DFT results

amorphous In-Ga-Zn oxide (In:Ga:Zn = 2:1:1), O atom (bonded to 1 In, 1 Ga and 1 Zn; 3.67 Å from the defect) at an O vacancy holding one H (charge +1; as H on metal; the missing O was bonded to 1 In, 1 Ga and 1 Zn; nearest metals Ga at 1.7 Å, Zn at 2.1 Å, In at 2.1 Å, In at 3.6 Å and In at 3.8 Å) | LAK on r2SCAN geometries (remark: such values missed their lab check; a learned potential made the glass) | quadrupole coupling C_Q of ¹⁷O 3.73 MHz
amorphous In-Ga-O with In:Ga = 1:1, O atom (bonded to 2 In and 1 Ga; 2.73 Å from the defect) at an O vacancy holding one H (charge -1; as H on metal; the missing O was bonded to 4 In; nearest metals In at 2.1 Å, In at 2.3 Å, In at 2.3 Å, In at 2.6 Å and Ga at 3.1 Å) | r2SCAN (remark: such values missed their lab check; a learned potential made the glass; it may ionize in a larger cell; metals trap two of the electrons, and in HSE06 such forms are almost never as stable as charge +1) | quadrupole coupling C_Q of ¹⁷O 5.95 MHz | field-gradient asymmetry η 0.23
amorphous indium gallium zinc oxide with an atomic ratio of In:Ga:Zn = 2:2:1, O atom (bonded to 1 In and 2 Ga; 2.66 Å from the defect) at interstitial H (charge +1; as a hydroxyl; nearest metals Ga at 2.3 Å, Zn at 2.6 Å, Ga at 2.9 Å, In at 3.1 Å and Ga at 3.2 Å) | HSE06 on r2SCAN geometries (remark: such values missed their lab check; a learned potential made the glass; includes a lasting rearrangement of the glass) | quadrupole coupling C_Q of ¹⁷O 4.91 MHz
low-density amorphous InGaZnO4 (5.53 g/cm³), O atom (bonded to 1 Ga and 2 Zn at 1.81 to 1.95 Å), undefected host, quenched structure no. 6 | r2SCAN with semicore states (remark: such values missed their lab check; a learned potential made the glass) | quadrupole coupling C_Q of ¹⁷O 4.28 MHz